DFT results

| compound | case | functional | remark | transition level above valence band of β-Ga2O3 (+2/+1) [eV] | transition level above valence band of β-Ga2O3 (+1/0) [eV] |
|---|---|---|---|---|---|
| missing O atom near the interface of noncrystalline Al2O3 with the β-Ga2O3(-201) surface | 1.1 Å into the β-Ga2O3 from interface 1 | hybrid DFT (HSE06) | one site in one model; a metastable level; this method missed its lab check | 2.77 | 1.99 |